Formula, Space group, Method, "Energy of mixing ΔE_mix (reference states: In2Ga3As4Sb and In2Al3As4Sb, both in space group Imm2) [meV/atom]"
In2Al2GaAs4Sb, Imm2, DFT-HSE06, -4.264